Computed values

MACE-MPA-0 (machine-learned potential) run on HfTi3O8 in R-3m finished: E_f = -3.11 eV atom⁻¹
SCAN run on rhombohedral NiTiSi4 in R-3m, #166 (remark: doubtful: it includes the strain energy of another functional's geometry) finished: E_f = -0.34 eV atom⁻¹
PBEsol+D3(BJ) run on GaB2Sb3 in Cc (remark: doubtful: it includes the strain energy of another functional's geometry) finished: E_f = 0.28 eV atom⁻¹
PBE+D3(BJ) run on hexagonal GaAuTe2 in P-6m2, #187 finished: E_f = 0.12 eV atom⁻¹
r2SCAN run on SnSi5C6 in P3m1 finished: E_f = -0.07 eV atom⁻¹
r2SCAN run on trigonal HfCSi2Te8 in P3m1, #156 (remark: doubtful: it includes the strain energy of another functional's geometry) finished: E_f = 0.56 eV atom⁻¹
PET-MAD-S 1.6 (machine-learned potential) run on trigonal Ga4N3P in P3m1, #156 (remark: doubtful: it includes the strain energy of another functional's geometry) finished: E_f = -0.08 eV atom⁻¹
r2SCAN run on monoclinic NiTiHf2Si4 in Pm, #6 finished: E_f = -0.54 eV atom⁻¹
LDA run on hexagonal MoTiZrC in P-6m2, #187 finished: E_f = -0.29 eV atom⁻¹
PET-OMat-S (machine-learned potential) run on hexagonal B2NSb in P-6m2, #187 (remark: doubtful: it includes the strain energy of another functional's geometry) finished: E_f = 1.63 eV atom⁻¹
PBEsol run on Al2GaP2As in Imm2 finished: E_f = -0.47 eV atom⁻¹
LDA run on rhombohedral GeSb2STe3 in R3m, #160 finished: E_f = -0.13 eV atom⁻¹
PBE+D3(BJ) run on rhombohedral GeSb2Se2Te2 in R-3m, #166 (remark: doubtful: it includes the strain energy of another functional's geometry) finished: E_f = -0.02 eV atom⁻¹
r2SCAN run on tetragonal silver indium tungsten oxide (AgInW2O8) in I-4, #82 (remark: doubtful: it includes the strain energy of another functional's geometry) finished: E_f = -1.89 eV atom⁻¹
PET-OMat-S (machine-learned potential) run on tetragonal PbLi2RbSe4 in I4mm, #107 finished: E_f = -0.79 eV atom⁻¹
PET-OMat-S (machine-learned potential) run on orthorhombic Ni5CoFeMn in Pmm2, #25 finished: E_f = -0.09 eV atom⁻¹
PBEsol run on Ga3RuC4 in Immm finished: E_f = 0.76 eV atom⁻¹
PBE run on monoclinic Bi2ScNaP2 in Pm, #6 finished: E_f = -0.36 eV atom⁻¹
rev-vdW-DF2 run on trigonal Ga2In2SSe3 in P3m1, #156 (remark: doubtful: it includes the strain energy of another functional's geometry) finished: E_f = -0.54 eV atom⁻¹
rev-vdW-DF2 run on rhombohedral PbSiP2 in R3m, #160 finished: E_f = 0.07 eV atom⁻¹
PBE run on monoclinic Ga2Cd3SiO8 in Cm, #8 finished: E_f = -1.50 eV atom⁻¹
LDA run on monoclinic ordered Sn0.25Ge0.75C in C2/m, #12 (remark: doubtful: it includes the strain energy of another functional's geometry) finished: E_f = 0.62 eV atom⁻¹
LDA run on monoclinic Hf4CN3 in C2/m, #12, C2/m (form 2) before relaxation (remark: doubtful: it includes the strain energy of another functional's geometry) finished: E_f = -1.95 eV atom⁻¹
RPBE run on hexagonal Al2CuNi in P-6m2, #187 (remark: doubtful: it includes the strain energy of another functional's geometry) finished: E_f = -0.29 eV atom⁻¹